1. wurtzite InN (P63mc), (11-20) surface, 3.6 Å film: r²SCAN specific surface energy 1.30 J/m2
2. bcc Mo(110), 6.6 Å film: r2SCAN+D3(BJ)-ATM specific surface energy 3.39 J/m2; vs experiment: Mo (bcc, Im-3m): mean surface energy = 2.2 J/m²
3. Ga2AsN(010) (Cm), 10.7 Å film: PET-MAD-S 1.6 (machine-learned potential) specific surface energy 0.62 J/m2
4. Ba2PdO3(010) (Immm), 4.1 Å film: r2SCAN+rVV10 (remark: doubtful: it includes the strain energy of another functional's geometry) specific surface energy 0.96 J/m2
5. Ga4AlAs5(010) (Cm), 4.0 Å film: PBEsol (remark: doubtful: it includes the strain energy of another functional's geometry) specific surface energy 0.60 J/m2
6. Hf3C2N(001) (Immm), 4.9 Å film: PBE (remark: doubtful: it includes the strain energy of another functional's geometry) specific surface energy 4.11 J/m2
7. VTaC2 (P4/mmm), (110) surface, 6.5 Å film: PBE specific surface energy 1.42 J/m2
8. NaHg2(10-10) (P6/mmm), 4.5 Å film: revPBE specific surface energy 0.55 J/m2